Simulation summary

According to DFT-r2SCAN, V<sub>Ga</sub><sup>×</sup> in Nb-Ga compound Nb<sub>3</sub>Ga<sub>2</sub> (space group #127) (Ga-rich) has a formation energy before relaxation of 3.71 eV and a change in net magnetic moment of 0.0 μ_B.